Calculated properties

Crystal; Symmetry; System; Theory; Remark; Formation energy from the elements [eV atom⁻¹]
Ge6SnSe8; R-3; sheet, 1 layer; rVV10; -; -0.09
hexagonal Ta2BP; P6_3/mmc; -; GGA-PBEsol; -; -0.91
orthorhombic Rb3Li3Zn2CdS6; F222; -; HSE; -; -1.21
Hf2Ni2GaBi; I-42d; -; r2SCAN-L; doubtful: it includes the strain energy of another functional's geometry; -0.49
orthorhombic ordered LaZnSi0.25Ge0.75; Imm2; -; GGA-PBEsol; -; -0.70
cubic BaPdGe; P2_13; -; WC; doubtful: it includes the strain energy of another functional's geometry; -0.82
trigonal Nb5Mo4; P-3m1; -; PET-MAD-S 1.6 (machine-learned potential); -; -0.09
Ba2LuInO5; Cm; -; r²SCAN; -; -2.82
monoclinic Hf3WPd4Si4; Pm; -; SevenNet-0 (machine-learned potential); -; -0.82
tetragonal RhSn4; I4_1/acd; -; r2SCAN+D3(BJ)-ATM; -; -0.24
orthorhombic CaAgBi; Pnma; -; TM; doubtful: it includes the strain energy of another functional's geometry; -0.54
monoclinic Pb3SnS4; P2_1/m; -; GGA-PBEsol; -; -0.54
Zr2CuGe4; Cmcm; -; SG4; doubtful: it includes the strain energy of another functional's geometry; -0.68
orthorhombic MoW2Ni3P3; Amm2; -; LDA; doubtful: it includes the strain energy of another functional's geometry; -0.54
monoclinic SrAgAuSnS4; C2; -; PET-OMat-S+D3(BJ) (machine-learned potential); -; -0.80
monoclinic ordered Hf0.5Zr0.5TaSe4; C2/m; two-dimensional (2D) nanosheet, 1-layer slab; MACE-MPA-0 (machine-learned potential); doubtful: it includes the strain energy of another functional's geometry; -1.04
tetragonal Pt2Cu3; P4_2/m; -; PET-OMAD-S (machine-learned potential); -; -0.10
orthorhombic ordered Sn4As3Se0.5S0.5; Immm; -; HSE; doubtful: it includes the strain energy of another functional's geometry; -0.09
monoclinic SrPbHf2O6; Cm; -; GGA-PBEsol; -; -2.97
monoclinic hafnium triselenide (HfSe3); P2_1/m; -; rev-vdW-DF2; -; -1.06
hexagonal Dy3PdIn5; P-62m; -; MACE-MPA-0 (machine-learned potential); -; -0.57
tetragonal MgZr2Pt; P4mm; -; HSE; doubtful: it includes the strain energy of another functional's geometry; -0.60
monoclinic Fe3Ni7; C2/m; -; GGA-PBEsol; -; -0.06
monoclinic FePtCo2Mn8; Pm; -; PET-OMat-S (machine-learned potential); -; -0.01
Zr5TaRu8Ga2; P2/m; -; PET-MAD-S 1.6 (machine-learned potential); -; -0.71
tetragonal BaMgPtGe2; I-4m2; -; SG4; doubtful: it includes the strain energy of another functional's geometry; -0.62
cubic YW4Cu3O12; Im-3; -; GGA-PBEsol; -; -1.71
cubic MgAuSb; F-43m; -; SevenNet-l3i5 (machine-learned potential); -; -0.44
tetragonal Mg5Pt3; I4/mcm; -; rMS-RPBEl; doubtful: it includes the strain energy of another functional's geometry; -0.67
orthorhombic Y6Rh5Cu; Cmmm; -; N12; doubtful: it includes the strain energy of another functional's geometry; -0.69
trigonal ordered NbSe1.75S0.25; P3m1; -; rVV10; -; -0.82
monoclinic Zr2B; C2/m; -; optB88-vdW; doubtful: it includes the strain energy of another functional's geometry; -0.44